Calculated properties

According to SevenNet-0 (machine-learned potential), As_O (3-fold site) in ZrGeO4 (space group #22) ((110) biaxial strain ε_∥ = +1.5% (ordered-cell indexing), 1 of 20 sublattice sites) has a ΔE_sub of 5.42 eV.
At the PBEsol level, a neutral Li interstitial in Cd6S5Se (space group P3m1) (36-atom cell) shows a greatest distance moved by any host atom of 0.223 Å.
According to PBEsol, ScP (space group #194) has a unit-cell parameter a of 3.695 Å, a lattice parameter c of 12.48 Å, a density of 3.419 g/cm³, an average nearest-neighbor distance ⟨d_NN⟩ of 2.629 Å and a minimum nearest-neighbour distance of 2.616 Å. Experiment gives ScP (Fm-3m) a density of 3.28 g/cm³ (X-ray).
According to r²SCAN, the (010) surface of HfWO4 (space group Cmmm) (10.4 Å film) has a surface energy σ of 1.06 J/m^2.
According to PBE, a 2D sheet of HfZrS4 has a VBM depth below vacuum of 6.44 eV.
At the PBEsol level, neutral Vac_Ru in Ru (space group #225) (27-site supercell, all Δμ = 0 relative to the elemental phases) shows an E_f of 2.78 eV.
According to PBE, the (100) surface of LaNiBP (space group P4/nmm) (6.0 Å film) (remark: doubtful: it includes the strain energy of another functional's geometry) has a surface energy σ of 1.28 J/m^2.
At the PBEsol level, a LiFeAs(100) slab (space group #129) (slab thickness = 3.8 Å) shows an average DOS within approximately ±0.2 eV of the Fermi level of 0.547 states/eV per atom, an electron spin polarization in an energy window around E_F of 4.28 % and a largest single-site spin moment (m_max) of 2.113 Bohr magnetons.
According to LDA, BaSrTiSnO6 (space group #25) has an E_form of -3.04 eV atom⁻¹.
According to LDA, Bi_Te in HgZnSeTe (space group #25) (1/8 substitution) (remark: doubtful: it includes the strain energy of another functional's geometry) has a ΔE_sub of 1.47 eV.
At the PBE level, neutral Ge_Se in Ge2SSe (space group #160) (28-site supercell, all Δμ = 0 relative to the elemental phases) (remark: doubtful: it includes the strain energy of another functional's geometry) shows an E_f of 1.65 eV.
According to LDA, a Hg2SSe(110) slab (space group #26) (slab thickness = 7.4 Å) (remark: doubtful: it includes the strain energy of another functional's geometry) has a surface energy σ of 0.33 J/m^2.
At the PBE+D3 level, tetragonal spinel Cu2GeO4 (remark: doubtful: it includes the strain energy of another functional's geometry) shows an E_form of -0.94 eV atom⁻¹.
At the PBE level, ZrN (space group #194) shows a unit-cell parameter a of 3.193 Å, a lattice parameter c of 5.493 Å, a density of 7.207 g/cm³, an average nearest-neighbor distance ⟨d_NN⟩ of 2.299 Å and a minimum nearest-neighbour distance of 2.299 Å. When ZrN (cubic, Fm-3m) is measured, the density is 7.3 g/cm³ (293 K).
At the r²SCAN level, a 2D sheet of Ga6Te4SeS shows an E_form of -0.50 eV atom⁻¹.
At the vdW-DF-cx level, neutral Ge_i in hexagonal-diamond Ge (48 atoms per supercell) shows a largest single-site spin moment (m_max) of 0.000 Bohr magnetons.